{"formula": "InScAl₂N₄", "sg": "No. 156", "case": "using the InGaAl₂N₄ cell parameters", "xc": "PBE", "mh* (harmonic average over directions) [m₀]": 0.761}
{"formula": "silicon carbide", "sg": "No. 187", "case": "+1% [1-100] uniaxial strain", "experiment": "unstrained SiC (4H, P63mc): hole mass 1 m_e (density-of-states)", "xc": "PBEsol", "remark": "doubtful", "mh* (harmonic average over directions) [m₀]": 0.718}
{"formula": "InAlSb2", "sg": "P-4m2", "case": "+0.8% uniaxial strain along [001]", "xc": "PBEsol", "mh* (harmonic average over directions) [m₀]": 0.084, "elastic strain energy [meV/atom]": 0.209, "uniaxial stress (+ tensile, − compressive) [GPa]": 0.360}
{"formula": "K₃TiF₇", "sg": "No. 127", "xc": "PBE", "remark": "doubtful", "mh* (harmonic average over directions) [m₀]": 7.369}
{"formula": "Sc₃InAl₂N₆", "sg": "No. 5", "case": "uniaxial ε_[001] = -3%, ε⊥ = 0", "xc": "PBEsol", "mh* (harmonic average over directions) [m₀]": 0.520, "elastic strain energy [meV/atom]": 13.91, "uniaxial stress (+ tensile, − compressive) [GPa]": -14.23}
{"formula": "macedonite (PTO)", "xc": "PBEsol", "mh* (harmonic average over directions) [m₀]": 0.468}
{"formula": "zinc metasilicate", "sg": "No. 62", "xc": "r2SCAN", "mh* (harmonic average over directions) [m₀]": 2.063}
{"formula": "PtPdS₄", "case": "isolated sheet", "xc": "PBEsol", "remark": "doubtful", "mh* (harmonic average over directions) [m₀]": 0.905}
{"formula": "ordered HfS₀.₅Se₁.₅", "sg": "No. 156", "xc": "PBE+D3(BJ)", "remark": "doubtful: the gap is so narrow that the bands may be inverted", "mh* (harmonic average over directions) [m₀]": 0.263}
{"formula": "ordered Hf₀.₇₅Zr₀.₂₅O₂", "sg": "No. 15", "xc": "PBEsol", "remark": "doubtful", "mh* (harmonic average over directions) [m₀]": 1.236}
{"formula": "PbZrO3", "sg": "Amm2", "case": "+2% uniaxial strain along [010]", "xc": "r2SCAN", "mh* (harmonic average over directions) [m₀]": 0.607, "elastic strain energy [meV/atom]": 3.283, "uniaxial stress (+ tensile, − compressive) [GPa]": 3.754}
{"formula": "CsSnBrI2 perovskite", "sg": "P4/mmm", "case": "+1.5% biaxial strain in the (001) plane, other dimensions held", "xc": "PBEsol", "remark": "doubtful: the gap is so narrow that the bands may be inverted", "mh* (harmonic average over directions) [m₀]": 0.030}
{"formula": "sodium orthoantimonate", "sg": "No. 218", "case": "(111) biaxial strain, ε = +2%", "xc": "r2SCAN", "mh* (harmonic average over directions) [m₀]": 3.213}
{"formula": "ScTlMo₂O₈", "sg": "No. 164", "case": "+2.4% [0001] uniaxial strain", "xc": "GLLB-SC", "remark": "doubtful", "mh* (harmonic average over directions) [m₀]": 1.780}
{"formula": "BiSbAs₂O₁₀", "sg": "No. 2", "xc": "PBE", "mh* (harmonic average over directions) [m₀]": 2.511}
{"formula": "Sr2CaF6", "sg": "Immm", "case": "at 10 GPa", "xc": "PBE+D4", "remark": "doubtful", "mh* (harmonic average over directions) [m₀]": 2.315}